First-principles data

1. FrPb2F5 (I4/mmm): HSE06 hybrid DFT volume 21 Å³/atom
2. Au3Cu2In (P-6m2): r2SCAN meta-GGA volume 17 Å³/atom
3. ZrSnO4 (Cmmm), at 4 GPa: rigid-ion Morse (force field) lowest optical phonon at the zone centre (negative if imaginary) 143.7 cm⁻¹
4. Ti4CoIrAl4 (P-1): DFT (PBEsol) (remark: doubtful: it relaxed to a cell whose proportions differ from the given one's by over 8%) density of states within about 0.4 eV of the Fermi level 0.831 states/eV per atom, spin polarisation near the Fermi level -1.44 %, shear modulus (Hill average) 62.21 GPa, Young's modulus (Hill average) 162.3 GPa, highest zone-centre vibration of the computed cell 368.1 cm⁻¹, largest spin moment on one atom 0.410 μB
5. Cs2LiInCl6 (P-3m1): r2SCAN meta-GGA mean electronic relative permittivity 2.751, long-wavelength refractive index (mean over directions) 1.659, birefringence (extraordinary less ordinary index) 0.009
6. ScInPbI6 (P312): DFT (PBEsol) elastic constant C13 10.67 GPa, elastic constant C33 15.81 GPa, elastic constant C44 6.78 GPa, Poisson's ratio (Hill average) 0.357, longitudinal speed of sound in a polycrystal 2.076 km/s, transverse speed of sound in a polycrystal 0.980 km/s
7. CoNiP (P4/nmm): SevenNet-0 (machine-learned potential) (remark: without LO-TO splitting) highest zone-center phonon frequency 409 cm-1
8. Cu4SnPbSe6 (Cm): DFT (PBEsol) (remark: without LO-TO splitting) highest zone-center phonon frequency 217 cm-1
9. AuGeAs2 (C2/m), +0.75% biaxial strain in the (010) plane: r2SCAN meta-GGA volume 20 Å³/atom
10. TaCuAl (P-62m): r2SCAN meta-GGA density of states within about 0.2 eV of the Fermi level 0.462 states/eV per atom
11. Ba2AuAs (R3m): HSE06 hybrid DFT (remark: doubtful) hole mass (harmonic mean over directions) 1.620 m_e
12. YSc5Se3S3 (Cm): AM05 density of states within about 0.4 eV of the Fermi level 0.353 states/eV per atom